DFT results

| crystal | system | method | remark | energy relative to the preferred form with site symmetry 1 [eV] | mean nearest-neighbour distance of molybdenum [angstrom] | shortest distance from Mo to an atom in its first coordination shell [angstrom] | longest Mo nearest-neighbor bond length [angstrom] | displacement of the Mo atom from its ideal lattice site [angstrom] | magnetic moment per impurity atom [Bohr magnetons] |
|---|---|---|---|---|---|---|---|---|---|
| orthorhombic Pmc2₁ MgZnO2 with Mo at 1.3×10²¹ cm⁻³ on 6.25% of Zn sites | ordered alloy, periodic array of neutral dopants, at the undoped r2SCAN lattice, second-lowest competing form, site symmetry m | r2SCAN | not checked against measurements | 0.09 | 2.130 | 2.017 | 2.222 | 0.29 | 3.93 |